Computed values

tetragonal InAlP₂ (space group I4̄2d, No. 122)
functional: DFT (r2SCAN)
energy of cohesion: 3.76 eV atom⁻¹

fluorite-type SrCl2 (space group Fm-3m), on the r2SCAN+rVV10 structure
functional: RPA
energy of cohesion: 4.14 eV atom⁻¹
experiment: cohesive energy 295.2 kcal/mol

alpha-lithium metaborate
functional: r2SCAN+rVV10
energy of cohesion: 5.98 eV atom⁻¹

tetragonal Co₂B (dicobalt boride) (space group I4/mcm, No. 140)
functional: DFT (r2SCAN)
energy of cohesion: 5.37 eV atom⁻¹